Within r²SCAN, vacancy-mediated Sn diffusion in Ta2AlC (space group P63/mmc) (substituting for Al, as a complex with a vacant Al site) is found to have a magnetic moment of Sn (in the lowest state) of 0 μB, a relaxation volume (in the lowest state) of 3.4 Å³, a shortest Sn-Ta distance (in the lowest state) of 2.81 Å and a shortest Sn-Al distance (in the lowest state) of 3.02 Å.